Calculated properties

At the r²SCAN+D3(BJ) level, ordered MoReS2.5Te0.5Se (space group Pm) (+1.5% axial strain in the [100] direction) shows an average DOS within approximately ±0.4 eV of the Fermi level of 0.412 states/eV per atom, a ΔE vs. the undeformed cell of 1.794 meV/atom and a σ_uniaxial (tensile > 0) of 1.853 GPa.
At the DFT (PBEsol) level, Co2Mo (space group I41/amd) shows an average DOS within approximately ±0.4 eV of the Fermi level of 1.216 states/eV per atom.
According to PBEsol+SOC, Sc2CrNi9 (space group P4/mmm) (+1.5% uniaxial strain along [001], other dimensions held) has an average DOS within approximately ±0.4 eV of the Fermi level of 0.875 states/eV per atom, a highest spin magnetic moment among all atomic sites of 1.200 μB and a largest absolute orbital contribution to an atom's magnetic moment of 0.012 μB.
At the r2SCAN meta-GGA level, Fe3In4 (space group C2/m) (at 8 GPa) shows an average DOS within approximately ±0.4 eV of the Fermi level of 0.569 states/eV per atom and a highest spin magnetic moment among all atomic sites of 2.434 μB.
At the vdW-DF2 level, AlCr3CoZnSe8 (space group R3m) (remark: not the ground state) shows an average DOS within approximately ±0.4 eV of the Fermi level of 0.330 states/eV per atom, a spin polarization P close to the Fermi level of -7.10 % and a highest spin magnetic moment among all atomic sites of 2.931 μB.
According to DFT (PBEsol), Al3Sc9SO2 (space group P-3m1) (in the Y9Al3SO2 lattice) has an average DOS within approximately ±0.4 eV of the Fermi level of 0.960 states/eV per atom.
At the HSE06 hybrid DFT level, LaCe2Sn3Bi6 (space group C2/m) (+1% uniaxial strain along [010]) shows an average DOS within approximately ±0.4 eV of the Fermi level of 0.717 states/eV per atom.
At the DFT (PBEsol) level, Ag7Au2Sn3 (space group P3m1) shows an average DOS within approximately ±0.4 eV of the Fermi level of 0.311 states/eV per atom.
According to DFT-LDA, ordered Ge0.25Sn0.75S1.25Te0.75 (space group P3m1) (in the ZrSn3S5Te3 lattice) has an average DOS within approximately ±0.4 eV of the Fermi level of 0.350 states/eV per atom.
According to optPBE-vdW, Zn11Mn3 (space group Immm) (-3% equibiaxial strain in (001), other strain components zero) has an average DOS within approximately ±0.4 eV of the Fermi level of 0.519 states/eV per atom, a spin polarization P close to the Fermi level of -22.93 % and a highest spin magnetic moment among all atomic sites of 2.964 μB.
At the optPBE-vdW level, FeO2Cl (space group C2/m) shows an average DOS within approximately ±0.4 eV of the Fermi level of 0.593 states/eV per atom, a spin polarization P close to the Fermi level of -7.44 % and a highest spin magnetic moment among all atomic sites of 3.447 μB.
According to optB88-vdW, IrAg2BaF8 (space group P2/m) (+4.5% (100) biaxial strain) has an average DOS within approximately ±0.4 eV of the Fermi level of 0.463 states/eV per atom, a spin polarization P close to the Fermi level of -39.68 % and a highest spin magnetic moment among all atomic sites of 0.608 μB.
At the SCAN level, CoIrSi4 (space group R-3m) shows an average DOS within approximately ±0.4 eV of the Fermi level of 0.325 states/eV per atom.
According to BLYP, Mn4WNb (space group P-3m1) has an average DOS within approximately ±0.4 eV of the Fermi level of 1.485 states/eV per atom.
At the DFT (PBEsol) level, Mo5C3 (space group I4/mcm) (at p = 4 GPa) shows an average DOS within approximately ±0.4 eV of the Fermi level of 0.552 states/eV per atom.
According to r2SCAN meta-GGA, Ag12Ni3CuNb8 (space group R-3m) has an average DOS within approximately ±0.4 eV of the Fermi level of 0.806 states/eV per atom, a spin polarization P close to the Fermi level of -27.20 % and a highest spin magnetic moment among all atomic sites of 1.015 μB.